DFT results

compound & space group & theory & result \\
\hline
Zr$_2$Ni$_4$AlSb & P$\bar{3}$m1 & r2SCAN & Ni–Al nearest-neighbor distance 2.48 Å; Ni–Sb nearest-neighbor distance 2.53 Å; Zr–Ni nearest-neighbor distance 2.63 Å \\
La$_8$CuAu$_2$ & C2/m & r2SCAN & La–Au nearest-neighbor distance 3.00 Å; La–Cu nearest-neighbor distance 3.10 Å \\
Zr$_8$C$_3$ON$_3$ & R$\bar{3}$m & r2SCAN & Zr–O nearest-neighbor distance 2.30 Å; Zr–C nearest-neighbor distance 2.31 Å; Zr–N nearest-neighbor distance 2.33 Å \\
Pt$_{12}$AgSn$_3$ & P4/mmm & r2SCAN & Pt–Sn nearest-neighbor distance 2.78 Å; first-neighbor distance r(Pt–Pt) 2.82 Å; Pt–Ag nearest-neighbor distance 2.83 Å \\
C$_{17}$H$_{12}$Br$_2$S$_5$ & P$\bar{1}$ & r²SCAN+rVV10 & C–H nearest-neighbor distance 1.08 Å; first-neighbor distance r(C–C) 1.37 Å; C–S nearest-neighbor distance 1.65 Å; C–Br nearest-neighbor distance 1.90 Å \\
Y$_5$GeSe$_4$ & Immm & r2SCAN & Y–Ge nearest-neighbor distance 2.84 Å; Y–Se nearest-neighbor distance 2.89 Å \\
HgZn$_2$In$_2$I$_6$ & P$\bar{1}$ & r²SCAN+rVV10 & Zn–I nearest-neighbor distance 2.56 Å; Hg–In nearest-neighbor distance 3.07 Å \\
Sc5Mg2 & I4/mmm & r2SCAN & first-neighbor distance r(Mg–Mg) 3.11 Å; first-neighbor distance r(Sc–Sc) 3.24 Å \\